crystal & symmetry & functional & vibrational free energy (50 K) [meV/atom] & vibrational free energy (100 K) [meV/atom] & vibrational free energy (200 K) [meV/atom] & vibrational free energy (298 K) [meV/atom] & vibrational free energy (600 K) [meV/atom] & vibrational free energy (1000 K) [meV/atom] \\
\hline
BaY2F8 & C2/m & r²SCAN & 46 & 44 & 31 & 9 & -99 & -300 \\
CdCuF4 & I4/mcm & r²SCAN & 47 & 44 & 31 & 8 & -101 & -303 \\
TcK2I6 & P21/c & r²SCAN+rVV10 & 14 & 4 & -31 & -78 & -268 & -578 \\
ordered Rb0.5K0.5NO3 & C2/c & r²SCAN & 87 & 83 & 66 & 41 & -67 & -261 \\
In2SiO5 & Pnnm & r²SCAN & 77 & 75 & 66 & 51 & -31 & -193 \\
Mo5B3 & I4/mcm & r²SCAN & 59 & 58 & 49 & 31 & -59 & -236 \\
BaZnCl4 & Pbcn & r²SCAN+rVV10 & 26 & 20 & -5 & -41 & -193 & -456 \\
Ca5SnSe6 & C2/m & r²SCAN+rVV10 & 26 & 21 & 0.0 & -33 & -178 & -429 \\